Simulation summary

r2SCAN+rVV10 predicts that I4/m Zr5Te4(100) on Pm-3m TmTl(110), fit 2 has a work of separation of 1.13 J/m², a shortest distance across of 2.87 Å and a contact potential of -0.442 eV.

r2SCAN+rVV10 gives P21/m ZrTe3(001) on Fm-3m Ba2MgWO6(110) (remark: this method failed a lab check: work of separation) a work of separation of 0.406 J/m².

r2SCAN+rVV10 predicts that CuPd(110) on AlF3(10−10) (rhombohedral trifluoride structure) (remark: this method failed a lab check: a work of adhesion's change between two substrates) has a work of separation of 0.250 J/m², a work of adhesion (at most twice the metal's surface energy) of 0.246 J/m² and a contact angle of 151 degrees.

r2SCAN+rVV10 predicts that Al(111) on top of La3TaO7(110), coincidence cell 4 (remark: this method failed a lab check: work of separation) has a work of separation of 1.02 J/m².

r2SCAN+rVV10 predicts that Y4C5(110) on top of CaO2(001) (remark: this method failed a lab check: work of separation) has a work of separation of 3.93 J/m².

r2SCAN+rVV10 predicts that PdGa(100) on top of TbZn(100), coincidence cell 4 has a work of separation of 2.78 J/m², a shortest distance across of 2.66 Å and a contact potential of 1.35 eV.

r2SCAN+rVV10 predicts that Al(110) on top of La10Si8O3(10-10) has a work of separation of 1.64 J/m², a shortest distance across of 1.81 Å and a contact potential of 1.83 eV.

r2SCAN+rVV10 predicts that Ti2AlN(0001) on top of WP2(010), coincidence cell 2 has a work of separation of 3.69 J/m², a shortest distance across of 2.29 Å and a contact potential of -0.149 eV.

r2SCAN+rVV10 predicts that SrTa2O6(100) on top of AlInP2(100) [zincblende (110)] has a work of separation of 1.42 J/m², a shortest distance across of 1.84 Å and an interface dipole of -2.03 eV.

r2SCAN+rVV10 predicts that YOF(0001) on top of RbLuS2(0001) has a work of separation of 0.220 J/m², a shortest distance across of 3.13 Å and an interface dipole of 0.347 eV.

r2SCAN+rVV10 gives I-4 Ti3Ge(100) on Im-3m Ta(100) a work of separation of 4.16 J/m², a shortest distance across of 2.65 Å and a contact potential of -0.459 eV.

r2SCAN+rVV10 predicts that SrF2(110) on top of PtP2(100), coincidence cell 2 has a work of separation of 0.396 J/m², a shortest distance across of 1.64 Å and an interface dipole of -1.55 eV.